First-principles data

Cd on the Zn site in kesterite CZTS (1 in 4) was studied in PET-OMAD-S (machine-learned potential), where its substitution energy equals 0.49 eV.
Within PET-MAD-S 1.6+D3(BJ) (machine-learned potential), Bi on the Sb site in marcasite-type ruthenium diantimonide (1 in 16) is found to have a substitution energy of 0.56 eV.
In on the Zn site in zinc aluminate [Cmcm, No. 63] (1 in 6) was studied in MACE-MPA-0 (machine-learned potential), where its substitution energy equals 0.73 eV.
Within r2SCAN, S on the As site in ordered InP0.5As0.5 [C222, No. 21] (under +1% of biaxial strain in the (110) plane ({100} on the underlying cubic axes), 1 in 8) (remark: doubtful: it includes the strain energy of another functional's geometry) is found to have a substitution energy of -0.13 eV.
Within SevenNet-l3i5 (machine-learned potential), P on the C site in hafnium indium carbide MAX phase (1 in 8) is found to have a substitution energy of -0.05 eV.
Within PET-OMAD-S (machine-learned potential), Sb substituting for P in Nb4As3P [Cm] (1 in 6) is found to have a substitution energy of 2.22 eV.
Within PBE+D3(BJ), Si substituting for As in In4As3P [P-43m] (1 in 12) (remark: doubtful: it includes the strain energy of another functional's geometry) is found to have a substitution energy of 1.44 eV.
Within PBE+D3(BJ), Nb on the Zr site in ZrPtS4 [P3m1, No. 156] (1 in 4) is found to have a substitution energy of 1.78 eV.
Fe on the Pt site in tetragonal diplatinum silicide (1 in 16) was studied in LDA (remark: doubtful: it includes the strain energy of another functional's geometry), where its substitution energy equals 0.64 eV.
P on the Sb site (next to 1 Al and 3 Ga) in GaAl2Sb3 [P3m1, No. 156] (1 in 12) was studied in revTPSS (remark: doubtful: it includes the strain energy of another functional's geometry), where its substitution energy equals -0.22 eV.
Sc on the Ta site in TaRu [R-3m, No. 166] (1 in 16) was studied in MACE-MPA-0 (machine-learned potential), where its substitution energy equals -0.34 eV.
Within r2SCAN+D3(BJ)-ATM, Ge on the P site in InPS4 [I-4, No. 82] (1 in 5) is found to have a substitution energy of 1.28 eV.